Computed values

formula & symmetry & case & theory & remark & result \\
\hline
trigonal Sr3TiAl2O9 (strontium titanium aluminum oxide) & P-3m1 & neutral v_Al, 45-atom cell, from the pure elements & optB88-vdW & doubtful: it includes the strain energy of another functional's geometry & defect formation energy 13.40 eV \\
monoclinic Ba2ZnNAs(010) surface & P21/m & 6.2 Å film & r2SCAN & - & theoretical smallest direct gap 0.580 eV \\
monoclinic AlGaNb2O8 (aluminum gallium niobium oxide) & Cm & - & PBEsol & - & volume 12.1 Å³/atom \\
CsCl-type RhIn & Pm-3m & Ge_In, 1 in 16 & LDA & - & density of states within about 0.4 eV of the Fermi level 0.560 states/eV per atom \\
tetragonal Pd4P (palladium phosphide) & I41/a & (001) surface plane, 5.6 Å film & r2SCAN & - & surface energy 1.55 J/m2 \\
triclinic intermetallic TiNb2Mo6 & P-1 & - & r2SCAN & - & lattice constant a 2.782 Å; lattice constant b 6.889 Å; lattice constant c 7.769 Å; density 9.278 g/cm³; mean distance to the nearest neighbour 2.701 Å; shortest distance between two atoms 2.677 Å \\
tetragonal Mg4SnSb (magnesium tin antimonide) & P4/mmm & (101) surface plane, 3.9 Å film & PBEsol & - & density of states within about 0.2 eV of the Fermi level 0.450 states/eV per atom \\
monoclinic GeSi5C6 & Cm & Al_Si (site 4 of 5), 10% Al & r2SCAN+D3(BJ) & - & density of states within about 0.4 eV of the Fermi level 0.043 states/eV per atom \\
trigonal RbLiRhF6 (rubidium lithium rhodium fluoride) & P312 & (11-20) surface plane, 10.5 Å film & HSE06 & - & theoretical band gap 0.97 eV \\
trigonal AuInSb (gold indium antimonide) & P3m1 & - & LDA & - & density of states within about 0.4 eV of the Fermi level 0.503 states/eV per atom \\
monoclinic Cu2SnTe3 (copper tin telluride) & Cm & Mg_Cu, 1 in 10 & r2SCAN & - & density of states within about 0.4 eV of the Fermi level 0.287 states/eV per atom \\
rhombohedral intermetallic PtNi2Cu3(0001) surface & R-3m & 12.5 Å film & PBEsol & - & surface energy 1.67 J/m2 \\